Calculations on the (11-20) surface of ZnSiN2 (R3m) (9.3 Å film) with PBE+D3(BJ) (remark: doubtful: it includes the strain energy of another functional's geometry) yield an E<sub>surf</sub> of 1.38 J/m^2.
Calculations on a (100)-oriented surface of CsCNS (Pnma, no. 62) (8.2 Å thick film) with PBEsol (remark: doubtful: it includes the strain energy of another functional's geometry) yield an E<sub>surf</sub> of 0.11 J/m^2.
With WC, we obtain for a (100)-oriented surface of rutile TiO<sub>2</sub> (P4<sub>2</sub>/mnm, no. 136) (11.6 Å thick film) (remark: doubtful: it includes the strain energy of another functional's geometry) an E<sub>surf</sub> of 0.91 J/m^2. Experimentally, TiO2 (rutile, P42/mnm) has a mean surface energy of 2.2 J/m² (anhydrous surface).
Calculations on the (110) surface of TiFe (Pm-3m) (4.1 Å film) with PBEsol yield an E<sub>surf</sub> of 2.68 J/m^2.
With PBE+D3, we obtain for the (0001) surface of Ag (R-3m) (4.7 Å film) (remark: doubtful: it includes the strain energy of another functional's geometry) an E<sub>surf</sub> of 1.28 J/m^2. Experimentally, Ag (Fm-3m) has a mean surface energy of 1.14 J/m² (crystal-vapour).
With PBE, we obtain for a (001)-oriented surface of galena (PbS) (Fm-3m, no. 225) (15.1 Å thick film) an E<sub>surf</sub> of 0.19 J/m^2.
With LDA, we obtain for the (11-20) surface of CuPt-ordered InGaSb2 (R3m) (4.5 Å film) (remark: doubtful: it includes the strain energy of another functional's geometry) an E<sub>surf</sub> of 0.46 J/m^2.
With PBE, we obtain for the (10-10) surface of TaN (P-62m) (16.5 Å film) (remark: doubtful: it includes the strain energy of another functional's geometry) an E<sub>surf</sub> of 2.87 J/m^2.
With PBEsol, we obtain for the (10-10) surface of w-BN (P63mc) (4.4 Å film) an E<sub>surf</sub> of 0.25 J/m^2.
With r2SCAN, we obtain for a (11-20)-oriented surface of magnesium zinc oxide (MgZnO<sub>2</sub>) (P3m1, no. 156) (6.5 Å thick film) an E<sub>surf</sub> of 1.34 J/m^2.
Calculations on a (010)-oriented surface of cadmium mercury zinc sulfide (CdHg<sub>2</sub>ZnS<sub>4</sub>) (Cm, no. 8) (6.2 Å thick film) with PBE+D4 (remark: doubtful: it includes the strain energy of another functional's geometry) yield an E<sub>surf</sub> of 0.47 J/m^2.
With PET-MAD-S 1.6 (machine-learned potential), we obtain for a (100)-oriented surface of Nb<sub>2</sub>GeSe (Imm2, no. 44) (6.9 Å thick film) an E<sub>surf</sub> of 1.96 J/m^2.
With PET-OMat-S (machine-learned potential), we obtain for a (001)-oriented surface of rock-salt PbSe (Fm-3m, no. 225) (12.3 Å thick film) an E<sub>surf</sub> of 0.13 J/m^2.
Calculations on a (110)-oriented surface of Heusler VMn<sub>2</sub>Al (Fm-3m, no. 225) (8.1 Å thick film) with SevenNet-0 (machine-learned potential) yield an E<sub>surf</sub> of 2.24 J/m^2.
With SevenNet-l3i5 (machine-learned potential), we obtain for a (100)-oriented surface of GaAlTeO<sub>6</sub> (P-42<sub>1</sub>m, no. 113) (4.6 Å thick film) an E<sub>surf</sub> of 0.90 J/m^2.
Calculations on the (010) surface of Ta2NbP3 (Amm2) (8.2 Å film) with r2SCAN (remark: doubtful: it includes the strain energy of another functional's geometry) yield an E<sub>surf</sub> of 2.64 J/m^2.
Calculations on a (100)-oriented surface of Te<sub>5</sub>Se (P2, no. 3) (11.6 Å thick film) with PBE+D3 yield an E<sub>surf</sub> of 0.62 J/m^2.
Calculations on the (010) surface of WVO4 (Cmmm) (6.9 Å film) with PBE yield an E<sub>surf</sub> of 0.70 J/m^2.
With PBEsol, we obtain for a (010)-oriented surface of SnSi<sub>3</sub>CGe<sub>3</sub> (Cm, no. 8) (3.8 Å thick film) an E<sub>surf</sub> of 0.89 J/m^2.
Calculations on a (0001)-oriented surface of hcp Ru (6.4 Å thick film) with PET-MAD-S 1.6 (machine-learned potential) yield an E<sub>surf</sub> of 2.83 J/m^2.
Calculations on a (11-20)-oriented surface of Al<sub>2</sub>NP (P3m1, no. 156) (7.0 Å thick film) with r2SCAN (remark: doubtful: it includes the strain energy of another functional's geometry) yield an E<sub>surf</sub> of 0.47 J/m^2.
Calculations on a (111)-oriented surface of fcc Ir (Fm-3m, no. 225) (11.2 Å thick film) with LDA (remark: doubtful: it includes the strain energy of another functional's geometry) yield an E<sub>surf</sub> of 2.80 J/m^2.
With PBE, we obtain for a (11-20)-oriented surface of indium aluminum nitride (InAlN<sub>2</sub>) (P3m1, no. 156) (8.3 Å thick film) (remark: doubtful: it includes the strain energy of another functional's geometry) an E<sub>surf</sub> of 1.30 J/m^2.
Calculations on the (001) surface of YSc2N3 (Cmcm) (7.0 Å film) with PBE yield an E<sub>surf</sub> of 1.00 J/m^2.